DFT results

Task: estimate the DFT (r2SCAN) result for an O atom (bonded to 2 In and 2 Zn; 3.17 Å from the defect) at interstitial H (charge -1; as a hydroxyl; nearest metals Zn at 2.6 Å, In at 2.7 Å, In at 2.8 Å, Zn at 2.9 Å and Zn at 2.9 Å) in a-In-Zn-O (cation ratio In:Zn = 1:3) (remark: not checked against measurements; a learned potential made the glass; it may ionize in a larger cell; metals trap two of the electrons, and in HSE06 such forms are almost never as stable as charge +1; without the cell's charged background, about 0.2 eV higher per unit of positive charge; with the core hole its sign may differ).
Answer: O 1s binding energy shift in the initial-state approximation, relative to the O mean in the pristine film 0.47 eV and initial-state O 1s core-level binding energy shift relative to the same atom in the defect-free structure -0.01 eV

Q: What does DFT (r2SCAN) give for an O atom (neighbours In at 2.06 Å (which has 5 O), In at 2.06 Å (5 O), In at 2.10 Å (5 O); 3.3 Å from the defect) at an O vacancy (charge 0; the missing O was bonded to 2 In and 1 Ga; nearest metals Ga at 1.6 Å, In at 1.7 Å, In at 2.5 Å, In at 3.5 Å and In at 3.5 Å) in a-InGaZnO4 (cooling rate 270 K/ps) (remark: such values missed their lab check; a learned potential made the glass)?
A: The ¹⁷O quadrupolar coupling constant C_Q is 3.86 MHz and the quadrupolar asymmetry parameter η_Q is 0.50.

Q: What does DFT (r2SCAN) give for W on Ti's site in TiSi2 (Fddd)?
A: The W Bader charge is 0.14 e, the W site moment, m(W) is 0.0 μ_B, the relaxation volume is -3.0 Å^3, the minimum W-Si distance is 2.56 angstrom and the minimum W-Ti distance is 3.19 angstrom.

Task: estimate the r2SCAN+rVV10 result for aluminum and tantalum co-doped Hf0.5Zr0.5O2, monoclinic P21/c polymorph, 6.25% and 6.25% of cation sites respectively (fully relaxed, single Hf14Zr14Al2Ta2O64 SQS).
Answer: mean Bader net atomic charge on aluminum 2.60 e, mean Bader net atomic charge on hafnium 2.72 e, mean Bader net atomic charge on zirconium 2.68 e, mean Bader net atomic charge on tantalum 3.04 e and mean Bader net atomic charge on oxygen -1.36 e